CoNiGeSi(100) surface [P2_1, monoclinic], 9.1 Å thin film by GGA-PBE -> density of states within about 0.2 eV of the Fermi level 0.538 states/eV per atom
CsCl-type AlPd(110) surface, 4.3 Å thin film by GGA-PBEsol -> density of states within about 0.2 eV of the Fermi level 0.436 states/eV per atom
ZrTiSi2 [Pmn21] by GGA-PBEsol -> density of states within about 0.2 eV of the Fermi level 0.289 states/eV per atom
Mo4Ag(010) surface [Fmmm, orthorhombic], 8.8 Å thin film by GGA-PBE -> density of states within about 0.2 eV of the Fermi level 0.895 states/eV per atom
CaPd2As2(100) surface [I4/mmm, tetragonal], 8.7 Å thin film by revPBE (remark: doubtful) -> density of states within about 0.2 eV of the Fermi level 0.432 states/eV per atom
MgIn2Sb(010) surface [Cm, monoclinic], 10.3 Å thin film by PBE+D3(BJ) -> density of states within about 0.2 eV of the Fermi level 0.409 states/eV per atom
InGaSb2 [Cm], (010) surface, 8.6 Å film by GGA-PBEsol (remark: doubtful) -> density of states within about 0.2 eV of the Fermi level 0.343 states/eV per atom
YSn3(111) surface [Pm-3m, cubic], 10.6 Å thin film by PBEsol+SOC (remark: doubtful) -> density of states within about 0.2 eV of the Fermi level 0.589 states/eV per atom
BeAlB [F-43m, cubic] by r²SCAN -> density of states within about 0.2 eV of the Fermi level 0.016 states/eV per atom
MnGaGe [P4/nmm], (100) surface, 9.9 Å film by GGA-PBE -> density of states within about 0.2 eV of the Fermi level 0.458 states/eV per atom, largest spin moment on one atom 2.664 μB
Ta2TiC3 [Immm, orthorhombic] by GGA-PBEsol -> density of states within about 0.2 eV of the Fermi level 0.301 states/eV per atom
ZrPtSi2 [Pmn2_1, orthorhombic] by optB86b-vdW -> density of states within about 0.2 eV of the Fermi level 0.284 states/eV per atom
Ta2PdS6 [C2/m, monoclinic], 2D sheet, thickness of 2 layers by rev-vdW-DF2 -> density of states within about 0.2 eV of the Fermi level 0.146 states/eV per atom
NbWS2Te2 [Cm, monoclinic], 2D sheet, 1L nanosheet by rev-vdW-DF2 -> density of states within about 0.2 eV of the Fermi level 0.765 states/eV per atom
rutile MoO2(001) surface, 4.0 Å thin film by r2SCAN+rVV10 -> density of states within about 0.2 eV of the Fermi level 0.261 states/eV per atom
α-TiBr3, 2D sheet, 1L nanosheet by PBE+D3(BJ) -> density of states within about 0.2 eV of the Fermi level 0.753 states/eV per atom, spin polarisation near the Fermi level 100 %, largest spin moment on one atom 0.853 μB